Simulation summary

formula  symmetry  system  functional  remark  result  expt.
GeInO7SiY  No. 1  -  r²SCAN  -  effective mass of electrons 0.41 mₑ  -
ordered Mg0.5Zn0.5Se  No. 160  biaxially strained by -1.2% in the (0001) plane  MGGAC  -  theoretical band gap 3.12 eV  -
Li2Sr2PAs  P-6m2  -  HSE  doubtful: it includes the strain energy of another functional's geometry  heat of formation -1.12 eV/atom  -
F4N2Ta  No. 2  -  rVV10  doubtful: the cell's symmetry or starting geometry may have kept it from a lower structure  lowest zone-centre optic mode frequency (negative when imaginary) 27.56 cm-1  -
Mg3Rh4Ti  No. 123  -  r²SCAN+D3(BJ)-ATM  -  DOS near EF (about ±0.2 eV) 0.362 states/eV per atom  -
Ca2MgO3  No. 164  -  N12  -  hole effective mass (harmonic mean over directions) 0.964 mₑ; shear modulus (VRH average) 79.01 GPa; E_VRH 196.5 GPa; elastic constant C11 226.2 GPa; elastic constant C12 84.73 GPa  -
MgSe4Tl2  No. 166  -  r²SCAN  doubtful: it includes the strain energy of another functional's geometry  heat of formation -0.59 eV/atom  -
MgPd5  Cmmm  +1.2% biaxial strain in the (001) plane  AM05  -  average volume per atom 14.7 Å³ per atom  -
IrNi3Sc2  No. 166  -  r²SCAN  without LO-TO splitting  ω_max(Γ) 326 cm-1  -
Cd3MgS3Se  No. 8  -  r²SCAN  -  effective mass of electrons 0.18 mₑ  -
CsH4KRb2  No. 65  -  PET-OMat-S (machine-learned potential)  -  heat of formation -0.18 eV/atom  -
ScZrSnN  P-3m1  -  PET-OMAD-S (machine-learned potential)  -  heat of formation -1.37 eV/atom  -
Br6Cu2Te  No. 148  uniaxial [1-100] strain of -1.2%  rev-vdW-DF2  -  strain energy per atom 0.476 meV per atom; uniaxial stress (tension positive) -0.419 GPa  -
AlBr6Cs2Na  No. 225  -  r²SCAN+D3(BJ)-ATM  -  theoretical band gap 3.31 eV  -
chalcopyrite CdSb2Sn  -  -  r²SCAN+rVV10  -  theoretical band gap 0.00 eV  -
ordered ZnS0.5Se0.5  No. 122  biaxially strained by +1% in the (110) plane  MACE-MPA-0 (machine-learned potential)  -  lowest zone-centre optic mode frequency (negative when imaginary) 74.98 cm-1  -
InNb5  No. 123  biaxially strained by +2.4% in the (001) plane  HSE  -  theoretical band gap 0.00 eV  -
AlH3Rb3Sb3Sc2  No. 146  -  PET-OMat-S (machine-learned potential)  -  heat of formation -0.41 eV/atom  -
ordered Zr0.25Ti0.75Si  No. 6  -  r²SCAN+SOC  -  average volume per atom 15.5 Å³ per atom  -
rhombohedral BiAlO3  R3c  -  HSE  -  theoretical band gap 4.13 eV  -
ordered Sn0.5Ge0.25Si0.25  No. 115  P = 2 GPa  MACE-MPA-0 (machine-learned potential)  -  average volume per atom 27.1 Å³ per atom  -
CrSi2  Fddd  +3% biaxial strain in the (001) plane  HSE  -  lattice parameter a 4.454 Å; unit-cell edge length b 7.763 Å; unit-cell edge length c 8.189 Å; theoretical density 5.075 g cm⁻³; mean distance to the closest neighbouring atom 2.415 Å; minimum first-shell distance around Si 2.415 Å  unstrained CrSi2 (hexagonal, P6222): density 4980 kg/m³
Cu2NiPt  P4/mmm  -  r²SCAN-L  -  theoretical band gap 0.00 eV  -
GeMgP2  No. 122  uniaxial [001] strain of +0.8%  r²SCAN  -  lattice parameter a 5.749 Å; unit-cell edge length c 10.70 Å; theoretical density 2.984 g cm⁻³; mean distance to the closest neighbouring atom 2.386 Å; minimum first-shell distance around Mg 2.540 Å; distance from magnesium to the furthest atom in its first coordination sphere 2.540 Å  unstrained GeMgP2 (sphalerite, F-43m): density 2.92 g/cm³ (298 K, X-ray)
Al2AsIn3Sb4  No. 160  P = 2 GPa  PET-MAD-S 1.6+D3(BJ) (machine-learned potential)  without LO-TO splitting  ω_max(Γ) 369 cm-1  -
ordered ZnSe0.8Te0.2  No. 119  biaxially strained by -2% in the (100) plane  GGA-PBEsol  -  average volume per atom 22.8 Å³ per atom  -
BCu2InSe4  No. 82  -  Hartree-Fock  -  average volume per atom 23.5 Å³ per atom  -
GaMgYZn2  No. 119  using the MgYZn2Pb cell parameters  HSE  without LO-TO splitting  ω_max(Γ) 224 cm-1  -
Hg2ZnSSe2  P3m1  -  PET-MAD-S 1.6 (machine-learned potential)  without LO-TO splitting  ω_max(Γ) 311 cm-1  -
C3GeSnZr3  No. 38  -  HISS  -  theoretical band gap 0.00 eV  -
Ba3Lu4O9  R32  -  HSE  -  lattice parameter a 6.007 Å; unit-cell edge length c 24.97 Å; theoretical density 8.018 g cm⁻³; mean distance to the closest neighbouring atom 2.275 Å  -
La2Pt  No. 140  -  PET-OMat-S (machine-learned potential)  -  heat of formation -0.77 eV/atom  -